Computed values

crystal & system & theory & remark & log10(reaction probability per collision from the gas) at 300 °C, site blocking by the layer ignored \\
\hline
CH3CH(CH3)OH* → CH3CH(CH3)O* + H* on Cp-precovered Ru(0001) (1.9 Cp/nm²) & 1.59 nm² surface supercell & harmonic transition-state theory on optB88-vdW//rev-vdW-DF2 & the same calculation in rev-vdW-DF2 missed its lab check on clean surfaces' barriers; any barrier to entering the layer is left out; may be too fast, as any rise to the separated fragments isn't counted & -0.6 \\
the reaction SiHCl3* → SiCl3* + H* on Si-terminated C54-TiSi2(111) precovered with 10.3 Cl per nm² & 1.36 nm² cell & harmonic transition-state theory on r2SCAN+rVV10//rev-vdW-DF2 & the same calculation in rev-vdW-DF2 missed its lab check on clean surfaces' barriers; the layer has a lower arrangement that the search missed; the barrier may be too high, as the path starts above the reactants' lowest state; the surface itself rearranges; counts from the reactant's rearranged layer; the top may be too high, as its layer is in a higher form than the reactant's; may include a further rebuilding of the surface; a lower path, on which other bonds change too, may exist; may be too fast, as any rise to the separated fragments isn't counted & -16.4 \\